| Compound | Case | Functional | Remark | Result |
|---|---|---|---|---|
| reaction Ru(tmm)(CO)3* → Ru(CH2C(CH)CH2)(CO)3* + H* on Ru(0001) precovered with 10.1 O per nm² | 1.59 nm² cell, tmm: trimethylenemethane | rev-vdW-DF2 | this method missed its lab check on clean surfaces' barriers | activation barrier relative to the adsorbed reactant 0.92 eV; apparent activation barrier, referenced to the gas-phase reactant -0.53 eV; transition-state energy relative to that on the clean surface, both referenced to the gas phase 2.51 eV |
| the reaction CH3CCH* → CH3CC* + H* on Si-terminated TaSi2(10-12) | - | r²SCAN+rVV10//rev-vdW-DF2 | the same calculation in rev-vdW-DF2 missed its lab check; the surface itself rearranges | activation barrier relative to the adsorbed reactant 1.03 eV; apparent activation barrier, referenced to the gas-phase reactant -1.67 eV |
| the reaction NH2* → NH* + H* on Ru/Si-terminated CsCl-type RuSi(110) | - | rev-vdW-DF2 | this method missed its lab check | activation barrier relative to the adsorbed reactant 0.98 eV |
| the reaction SiFI2* → SiFI* + I* on Si-terminated PtSi(011) (axes b < a < c) | - | rev-vdW-DF2 | this method missed its lab check; the saddle has no imaginary mode on a rigid slab | activation barrier relative to the adsorbed reactant 0.04 eV |
| reaction Mo((CH3)3CNH)((CH3)3CN)(NH3)* → Mo((CH3)3CN)2(NH3)* + H* on Mo/N-terminated β-Mo2N(001) | - | optB88-vdW//rev-vdW-DF2 | the same calculation in rev-vdW-DF2 missed its lab check; the program warned about an electronic state; the barrier may be too low, as DFT didn't follow the whole path | activation barrier relative to the adsorbed reactant 1.07 eV |
| MoH2* → MoH* + H* on Mo(321) | - | rev-vdW-DF2 | this method missed its lab check | activation barrier relative to the adsorbed reactant 0.19 eV |
| Al(CH3)Cl* → AlCl* + CH3* on Al/Ni-terminated NiAl(110) | - | rev-vdW-DF2 | this method missed its lab check | activation barrier relative to the adsorbed reactant 0.76 eV |
| reaction CH3CH2CH2CH3* → CH3CH2CH2CH2* + H* on Si-terminated ZrSi2(021) (axes c < a < b) | - | optB88-vdW//rev-vdW-DF2 | the same calculation in rev-vdW-DF2 missed its lab check; the barrier may be too low, as DFT didn't follow the whole path | activation barrier relative to the adsorbed reactant 1.35 eV; apparent activation barrier, referenced to the gas-phase reactant 0.89 eV |
| reaction Sc(Cp)* → Sc(cyclo[CCHCHCHCH])* + H* on Sc/Si-terminated ScSi(010) (axes c < a < b) | - | r²SCAN+rVV10//rev-vdW-DF2 | the same calculation in rev-vdW-DF2 missed its lab check; the program warned about an electronic state | activation barrier relative to the adsorbed reactant 0.93 eV |
| SiCl3N(CH3)2* dissociation into SiCl2N(CH3)2* and Cl* on the Si-terminated C49-TiSi2(021) surface (a < c < b) | - | optB88-vdW//rev-vdW-DF2 | the same calculation in rev-vdW-DF2 missed its lab check | activation barrier relative to the adsorbed reactant 0.77 eV; apparent activation barrier, referenced to the gas-phase reactant -0.04 eV |
| IrF4* → IrF3* + F* on Ir(111) | - | rev-vdW-DF2 | this method missed its lab check | activation barrier relative to the adsorbed reactant 0.30 eV |
| N(CH3)2 ligand loss from Ta(N(CH3)2)(NH3)* to give Ta(NH3)* and N(CH3)2* on the N-terminated ε-TaN(10-11) surface | - | optB88-vdW//rev-vdW-DF2 | the same calculation in rev-vdW-DF2 missed its lab check | activation barrier relative to the adsorbed reactant 0.84 eV |
| the reaction Al(CH3CH(CH2)CH3)2Cl* → Al(CH3CH(CH2)CH3)Cl* + CH3CH(CH2)CH3* on Al/Sc-terminated Al3Sc(111) | - | RPBE//rev-vdW-DF2 | - | activation barrier relative to the adsorbed reactant 0.69 eV; apparent activation barrier, referenced to the gas-phase reactant 0.40 eV |
| loss of one I atom from adsorbed WI4 to the surface, forming WI3* and I*, on Si-terminated WSi2(112) in the tetragonal phase | - | r²SCAN+rVV10//rev-vdW-DF2 | the same calculation in rev-vdW-DF2 missed its lab check; the surface itself rearranges | activation barrier relative to the adsorbed reactant 0.06 eV |
| dissociation of adsorbed AlHCl2 into AlCl2* and H* on Al-terminated RuAl(100) | - | optB88-vdW//rev-vdW-DF2 | the same calculation in rev-vdW-DF2 missed its lab check | activation barrier relative to the adsorbed reactant 1.11 eV; apparent activation barrier, referenced to the gas-phase reactant -1.41 eV |
| CH2CNCH2* → CH2N* + CH2C* on Al-terminated θ-CuAl2(001) | - | RPBE//rev-vdW-DF2 | the surface itself rearranges; the barrier may be too low, as DFT didn't follow the whole path | activation barrier relative to the adsorbed reactant 1.15 eV |
| dissociation of adsorbed SiHCl2 into SiCl2* and H* on Si-terminated NbSi2(10-12) | - | r²SCAN+rVV10//rev-vdW-DF2 | the same calculation in rev-vdW-DF2 missed its lab check | activation barrier relative to the adsorbed reactant 0.41 eV |
| reaction C2* → 2 C* on Si-terminated IrSi(011) (axes b < a < c) | - | RPBE//rev-vdW-DF2 | a lower path, on which other bonds change too, may exist | activation barrier relative to the adsorbed reactant 2.39 eV |
| reaction CoCp(CO)2* → CoCp(CO)* + CO* on Co(0001) | - | r²SCAN+rVV10//rev-vdW-DF2 | the same calculation in rev-vdW-DF2 missed its lab check; its magnetic state may differ from rev-vdW-DF2's | activation barrier relative to the adsorbed reactant 0.21 eV; apparent activation barrier, referenced to the gas-phase reactant -2.49 eV |
| the reaction CH3C(CH2)N* → CH3CN* + CH2* on Si-terminated CoSi2(111) | - | r²SCAN+rVV10//rev-vdW-DF2 | the same calculation in rev-vdW-DF2 missed its lab check | activation barrier relative to the adsorbed reactant 1.54 eV |
| dissociation of adsorbed SiH2F2 into SiH2F* and F* on Si-terminated NiSi2(111) | - | RPBE//rev-vdW-DF2 | - | activation barrier relative to the adsorbed reactant 1.19 eV; apparent activation barrier, referenced to the gas-phase reactant 1.28 eV |
| CH3CH(CH3)NC(CH3)NC(CH2)CH3* → CH3CH(CH3)NC(CH3)NC(CH2)CH2* + H* on Cu(111) | - | RPBE//rev-vdW-DF2 | - | activation barrier relative to the adsorbed reactant 1.17 eV |
| surface reaction Al(CH3CH(CH3)O)(CH3)2(ads) → Al(CH3)2(ads) + CH3CH(CH3)O(ads) on Al-terminated γ-TiAl(110) | - | optB88-vdW//rev-vdW-DF2 | the same calculation in rev-vdW-DF2 missed its lab check | activation barrier relative to the adsorbed reactant 0.83 eV; apparent activation barrier, referenced to the gas-phase reactant -1.12 eV |
| C2H4(ads) → CH2CH(ads) + H(ads) on TiN(100) with mixed N/Ti termination | - | r²SCAN+rVV10//rev-vdW-DF2 | the same calculation in rev-vdW-DF2 missed its lab check | activation barrier relative to the adsorbed reactant 1.42 eV; apparent activation barrier, referenced to the gas-phase reactant 0.88 eV |
| elementary step SiF3CH3* → SiF2CH3* + F* on the Ni-terminated (100) surface of δ-Ni2Si (axes b < a < c) | - | optB88-vdW//rev-vdW-DF2 | the same calculation in rev-vdW-DF2 missed its lab check; the saddle is mainly another motion than the bond's breaking | activation barrier relative to the adsorbed reactant 1.10 eV; apparent activation barrier, referenced to the gas-phase reactant 0.59 eV |
| dissociation of adsorbed CHNH2 into CNH2* and H* on Si-terminated Mo3Si(110) | - | r²SCAN+rVV10//rev-vdW-DF2 | the same calculation in rev-vdW-DF2 missed its lab check | activation barrier relative to the adsorbed reactant 1.09 eV |
| the reaction CHCHC* → CCHC* + H* on Rh(111) precovered with 4.0 CH3C per nm² | 1.01 nm² cell | r²SCAN+rVV10//rev-vdW-DF2 | the same calculation in rev-vdW-DF2 missed its lab check on clean surfaces' barriers; the slab's lower magnetic state isn't used | activation barrier relative to the adsorbed reactant 0.68 eV; reverse reaction barrier with respect to separately adsorbed products 0.66 eV; transition-state energy relative to that on the clean surface, both referenced to the gas phase 0.19 eV |
| the reaction CCHCHCCC* → CCHCHC* + C2* on Al/Ir-terminated IrAl(110) | - | r²SCAN+rVV10//rev-vdW-DF2 | the same calculation in rev-vdW-DF2 missed its lab check | activation barrier relative to the adsorbed reactant 1.75 eV |
| AlClI2(ads) → AlClI(ads) + I(ads) on CoAl(110) with mixed Al/Co termination | - | RPBE//rev-vdW-DF2 | an adsorbate has partly split | activation barrier relative to the adsorbed reactant 0.12 eV |
| the reaction SiH4* → SiH3* + H* on Si-terminated tetragonal MoSi2(112) precovered with 4.0 N(CH3)2 per nm² | 1.24 nm² cell | RPBE//rev-vdW-DF2 | the saddle has no imaginary mode on a rigid slab; the reactant is unbound in this method, so this means little | activation barrier relative to the adsorbed reactant 1.51 eV |
| elementary step HCO* → CH* + O* on CoSi(100) (Co/Si termination, Si precoverage 13.7 nm⁻²) | cell cross-section 1.17 nm^2 | rev-vdW-DF2 | this method missed its lab check on clean surfaces' barriers; the surface itself rearranges; the barrier may be far too high, as the path may not begin at the reactant's lowest pose | activation barrier relative to the adsorbed reactant 1.42 eV |